Calculated properties

Calculations on Al$_{4}$NP$_{3}$ in Amm2, orthorhombic (keeping the Ga$_{4}$NP$_{3}$ lattice) with r²SCAN+rVV10 (remark: doubtful: the gap is so narrow that the bands may be crossed or inverted) yield a theoretical E$_{gap}$ of 0.08 eV.